Computed values

an O vacancy near the interface of amorphous SiO2 on β-Ga2O3(010), 5.3 Å into the β-Ga2O3 from interface 1, at a site bonded to 3 Ga
functional: r²SCAN
remark: one site in one model; shallow levels aren't counted
favoured charge state q at EF = E_VBM of β-Ga2O3: 2 e
stable charge with the Fermi level at the CBM of β-Ga2O3: 0.00 e

Ti on Ga's site with added H near the interface of amorphous Al2O3 on β-Ga2O3(-201), 2.3 Å into β-Ga2O3 from interface 1
functional: TASK
remark: one site in one model; shallow levels aren't counted; its depth differs with its charge
favoured charge state q at EF = E_VBM of β-Ga2O3: 2 e
stable charge with the Fermi level at the CBM of β-Ga2O3: -1 e